DFT results

rev-vdW-DF2 on r²SCAN+rVV10 geometries predicts that the reaction Si-H + HBr → Si-Br + H2 of one molecule with one Si-H bond in hydrogenated amorphous silicon carbonitride (SiCN:H) with 21% H (modelled as Si46N32C26H28) (at one 1.49 Å bond picked for a low transition state, with the attacked Si bonded to H at 1.49, N at 1.77, C at 2.01 and C at 2.08 Å, and the leaving H to 1 Si) (remark: the same calculation in r2SCAN+rVV10 missed its lab check on reaction energies; the glass is a bond-switching model; this glass's gap and easiest reactions may be those of defects; the molecule splits at another bond first) has a reaction energy ΔE (from the isolated molecule and bare glass, byproduct released as gas, negative if favorable) of -0.73 eV.

RPBE//rev-vdW-DF2 gives cyclo[CH(SiH2)CHCHCHCH]* ⟶ (Cp)* + SiH2* on Ti5Si3(0001) with mixed Si/Ti termination (remark: not checked against measurements; the program warned about an electronic state) a reaction energy for separately adsorbed reactants and products of -0.57 eV.

rev-vdW-DF2//r²SCAN+rVV10 predicts that the etch step (*O)2SiF2 + ClF3(g) → (*O)SiF3 + *OClF2 (ClF3 breaking the Si-O back bond) on α-quartz SiO2 (0001), 9.7 F/nm² (surface area of 1.44 nm² per cell) (remark: not checked against measurements) has an E_rxn at the lowest-energy site found, separated reactants → product of 0.49 eV.

HSE06-D3(BJ)//r²SCAN+rVV10 gives the reaction In(CH3)2* → InCH3* + CH3* (decomposition of an adsorbed fragment; the group's CH3 moves to a surface Ga atom that is three or more bonds from its site, and its In atom bonds to a surface Ga atom that is three or more bonds from its site) at two bonded surface atoms (Ga-CH3 and P-In(CH3)2) on otherwise clean (110)-oriented GaP surface (A = 1.25 nm² per surface cell) (remark: not checked against measurements) a reaction energy of 0.23 eV and a reaction energy to the product, at the best site found of -0.67 eV.